| compound | space group | system | functional | remark | result |
|---|---|---|---|---|---|
| cubic ZrRuRhGa | F-43m | - | DFT-PBEsol | - | min. optical phonon freq. at Γ (imag. as negative) 182.1 1/cm |
| hexagonal Zr3In | P6_3/mmc | - | WC | doubtful: the average over energy may be far from the value at the Fermi level itself, and can even change the other way | N(E) within ~0.4 eV of EF 0.972 states/eV per atom |
| ScFeCo2C | P4/mmm | neutral Co vacancy, 30-atom cell, from the pure elements | DFT-r2SCAN | doubtful | formation energy 0.75 eV |
| wurtzite ZnSe | P63mc | Pb substituting for Zn, 1 in 18 | DFT-r2SCAN | - | substitutional energy 1.62 eV |
| tetragonal RuAl8(101) slab | I4/mmm | 14.2 Å thick | r2SCAN-L | - | N(E) within ~0.2 eV of EF 0.435 states/eV per atom |
| La5Sn2Ge | Pbam | (010) surface, 12.7 Å film | DFT-r2SCAN | - | average nearest-neighbor distance ⟨dNN⟩ 3.112 Å; slab thickness d between the centres of the outermost atoms 11.39 Å; minimum nearest-neighbour distance 2.993 Å |
| Sn2Pb3SeTe4 | I4/mmm | - | DFT-r2SCAN | - | cell parameter a 4.531 Å; length of lattice vector c 32.00 Å; density ρ 7.322 g/cc; average nearest-neighbor distance ⟨dNN⟩ 3.155 Å; mean bond length at the Pb site for 6-fold coordination 3.218 Å |
| monoclinic WAs2 | C2/m | Fe atom occupying a W lattice site (Fe_{W}), on 1 of 12 sublattice sites | DFT-PBEsol | - | N(E) within ~0.4 eV of EF 0.409 states/eV per atom |